BaCaSn2O6 (space group P4/mmm)
functional: PBEsol+D3(BJ)
remark: doubtful
hole mass (harmonic mean over directions): 1.701 m_e

W₄S₅Se₃ (space group No. 6), biaxially strained by +1% in the (001) plane
functional: SCAN
mean electron effective mass: 0.42 m_e

IrRu (space group No. 164)
functional: GGA-PBE
remark: doubtful: it includes the strain energy of another functional's geometry
formation energy: 0.0 eV/atom

Mg3SbBi (space group P3m1), -0.8% biaxial strain in the (0001) plane
functional: r2SCAN meta-GGA
lowest optical phonon at the zone centre (negative if imaginary): 68.42 cm⁻¹